Calculated properties

Q: What does r2SCAN give for RhVO4 (rhodium vanadate) (space group Pnc2, no. 30)?
A: The effective hole mass parallel to a is 0.67 mₑ, the effective hole mass parallel to b is 1.8 mₑ and the hole mass parallel to the c-axis is 2.0 mₑ.

Q: What does r2SCAN give for KYHg2F8 (space group Pmmm, no. 47)?
A: The effective hole mass parallel to b is 5.7 mₑ, the effective hole mass parallel to a is 26 mₑ and the hole mass parallel to the c-axis is 27 mₑ.

Task: estimate the r2SCAN result for Na2Ca3NpS6 (space group C2/m).
Answer: m_h* along [101] 2.7 mₑ and m_h* along [10−1] 33 mₑ

Task: estimate the r²SCAN+rVV10 result for RbScCl4 (space group Pbcn, no. 60).
Answer: effective hole mass parallel to a 3.0 mₑ and hole mass parallel to the c-axis 7.0 mₑ

Q: What does r²SCAN+rVV10 give for Pu(HF2)F3 (space group C2/c, no. 15)?
A: The effective hole mass parallel to b is 14 mₑ and the effective hole mass parallel to a is 34 mₑ.

Task: estimate the r²SCAN+U result for CaCoGeO4 (space group Pnma).
Answer: effective hole mass parallel to b 1.2 mₑ, hole mass parallel to the c-axis 6.1 mₑ and effective hole mass parallel to a 10 mₑ

Q: What does r2SCAN give for Ba2Pb(AsO4)2 (space group R-3m, no. 166)?
A: The valence-band hole effective mass within the ab plane is 3.3 mₑ and the hole mass parallel to the c-axis is 2.8 mₑ.

Task: estimate the r2SCAN result for CaSnSiO5 (space group C2/c).
Answer: hole effective mass at 21° from the a axis 1.3 mₑ, hole effective mass at 21 degrees from the direction perpendicular to the ab plane 4.5 mₑ and effective hole mass parallel to b 22 mₑ

Q: What does r²SCAN+U give for β-sodium titanium pyrophosphate?
A: The m_h* (7° from c) is 10 mₑ, the effective hole mass parallel to b is 16 mₑ and the hole effective mass at 7° from the normal to the bc plane is 29 mₑ.

Task: estimate the r²SCAN+rVV10 result for MgIn2Se2S2 (space group R-3m, no. 166).
Answer: valence-band hole effective mass within the ab plane 1.9 mₑ and hole mass parallel to the c-axis 26 mₑ

Task: estimate the r²SCAN+rVV10 result for BiInS3 (space group P21/m).
Answer: effective hole mass parallel to b 0.74 mₑ, m_h* (7° from c) 0.91 mₑ and hole effective mass at 7° from the normal to the bc plane 2.7 mₑ

Task: estimate the r²SCAN+rVV10 result for Bi2AlS4Cl (space group C2/m, no. 12).
Answer: hole eff. mass (4° from [101]) 0.47 mₑ, effective hole mass parallel to b 0.55 mₑ and hole eff. mass (16° from [10−1]) 4.8 mₑ